{"formula": "B2 TiZn", "xc": "DFT-r2SCAN", "magnetic moment [μB per atom]": 0.0}
{"formula": "Zn3Sn2P4Te", "sg": "Cmc21", "xc": "r2SCAN+rVV10", "magnetic moment [μB per atom]": 0.0}
{"formula": "MgZnSe4", "sg": "P21/c", "xc": "r2SCAN+rVV10", "magnetic moment [μB per atom]": 0.0}
{"formula": "CsHg3Cd3GeAs3Se12", "sg": "R3", "xc": "r2SCAN+rVV10", "magnetic moment [μB per atom]": 0.0}
{"formula": "Lu2IBr5", "sg": "R3m", "xc": "DFT-r2SCAN", "magnetic moment [μB per atom]": 0.0}
{"formula": "Ba4Bi2Cd2O10(O2)", "sg": "Pm", "xc": "r2SCAN+rVV10", "magnetic moment [μB per atom]": 0.0}
{"formula": "BaAs2O6", "sg": "P-31m", "xc": "DFT-HSE06", "magnetic moment [μB per atom]": 0.0}
{"formula": "Zr11Al7", "sg": "P-31m", "xc": "DFT-PBEsol", "magnetic moment [μB per atom]": 0.0}
{"formula": "LiAlSiS4", "sg": "I222", "xc": "DFT-r2SCAN", "magnetic moment [μB per atom]": 0.0}
{"formula": "ZrGeO4", "sg": "Cmmm", "xc": "DFT-HSE06", "magnetic moment [μB per atom]": 0.0}
{"formula": "4H-stannic sulfide", "sg": "P63mc", "xc": "HSE06+D3", "magnetic moment [μB per atom]": 0.0}
{"formula": "Li6RhH8", "sg": "Fm-3m", "xc": "DFT-PBEsol", "magnetic moment [μB per atom]": 0.0}
{"formula": "Hf2ZrN4", "sg": "Cmcm", "xc": "DFT-HSE06", "magnetic moment [μB per atom]": 0.0}
{"formula": "TaVRe", "sg": "Imma", "xc": "DFT-r2SCAN", "magnetic moment [μB per atom]": 0.0}
{"formula": "CaCeAs2", "sg": "R-3m", "xc": "DFT-r2SCAN", "magnetic moment [μB per atom]": 0.0}
{"formula": "TaW2", "sg": "P4/mmm", "xc": "DFT-r2SCAN", "magnetic moment [μB per atom]": 0.0}
{"formula": "Zn3Si2O7", "sg": "P21", "xc": "DFT-r2SCAN", "magnetic moment [μB per atom]": 0.0}
{"formula": "Ti4Sb2O", "sg": "I4/mmm", "xc": "DFT-r2SCAN", "magnetic moment [μB per atom]": 0.0}
{"formula": "YRuBe2B2", "sg": "Pbam", "xc": "DFT-r2SCAN", "remark": "the magnetic order is undecided", "magnetic moment [μB per atom]": 0.0}
{"formula": "K2NaAgAl4S8", "sg": "P212121", "xc": "r2SCAN+rVV10", "magnetic moment [μB per atom]": 0.0}
{"formula": "KZrBi", "sg": "P4/nmm", "xc": "DFT-r2SCAN", "remark": "the magnetic order is undecided", "magnetic moment [μB per atom]": 0.0}
{"formula": "NaBiTeSe", "sg": "R3m", "xc": "r2SCAN+rVV10", "magnetic moment [μB per atom]": 0.0}
{"formula": "InAsTe3", "sg": "C2/m", "xc": "r2SCAN+rVV10", "magnetic moment [μB per atom]": 0.0}
{"formula": "V2B2N2(BF4)F3", "sg": "P312", "xc": "r2SCAN+U+rVV10", "remark": "the magnetic order is undecided", "magnetic moment [μB per atom]": 0.2}
{"formula": "AlSiTe3", "sg": "R-3", "xc": "rev-vdW-DF2", "magnetic moment [μB per atom]": 0.0}
{"formula": "Na2NiC6", "sg": "P4/mmm", "xc": "DFT-HSE06", "magnetic moment [μB per atom]": 0.0}
{"formula": "ZrPtCd2", "sg": "F-43m", "xc": "DFT-HSE06", "magnetic moment [μB per atom]": 0.0}
{"formula": "defect chalcopyrite zinc gallium telluride", "xc": "r2SCAN+rVV10", "magnetic moment [μB per atom]": 0.0}
{"formula": "ZnSe (zinc monoselenide)", "sg": "P42/mnm", "xc": "r2SCAN+rVV10", "magnetic moment [μB per atom]": 0.0}
{"formula": "K2Hf3O6(O2)", "sg": "Pmmn", "xc": "r2SCAN0", "magnetic moment [μB per atom]": 0.0}
{"formula": "Ti8O5N3F8", "sg": "P4/mmm", "xc": "DFT-PBEsol", "magnetic moment [μB per atom]": 0.0}
{"formula": "Pt2HfAl", "sg": "P63/mmc", "xc": "DFT-r2SCAN", "magnetic moment [μB per atom]": 0.0}